DFT results

adsorbed layer of F atoms on Co/Si-terminated CoSi₂(110), 1.21 nm² cell
functional: harmonic free energies on rev-vdW-DF2
remark: not checked against measurements; rough, and ignores reactions; a lower bound, as no denser layer was counted
equilibrium surface coverage at 200 °C under 10 Pa of F₂: 17.3 per nm²
equilibrium surface coverage at 300 °C under 10 Pa of F₂: 17.3 per nm²
equilibrium surface coverage at 400 °C under 10 Pa of F₂: 17.3 per nm²

gas-phase dissociative electron attachment e⁻ + MeCp → C6H6 (SMILES CC1=CC=C[C]1) + H⁻, parent molecule: methylcyclopentadienyl radical
functional: CCSD(T)//ωB97X-D3(BJ)
remark: not checked against measurements
thermodynamic threshold energy at 0 K: 4.13 eV